First-principles data

compound; symmetry; theory; result
CaPdF6; #166; DFT-r2SCAN; "d_NN(Pd–F) 1.91 Å; d_NN(Ca–F) 2.61 Å"
C7H12AgN5S3; #2; r2SCAN + spin-orbit coupling; "valence-band spin-splitting energy 0.00 meV; coefficient α of the SOC-induced valence-band spin splitting 0.00 eV Å; CB spin splitting 0.00 meV; spin-splitting strength α in the conduction band 0.00 eV Å"
NbFe4B2; #65; DFT-r2SCAN; "bare plasma frequency ω_pl 4.30 eV; v_F,rms 4.54 ×10⁵ m/s; λ × ρ_0 13.4 ×10⁻¹⁶ Ω m²; ħω_p,min 4.09 eV; ω_p,max 4.45 eV; best-axis ρλ 11.8 ×10⁻¹⁶ Ω m²"
Ti4CN3; Pm-3m; DFT-r2SCAN; "average Bader volume of Ti 7.7 Å³; average Bader volume of C 12.3 Å³; average Bader volume of N 11.3 Å³"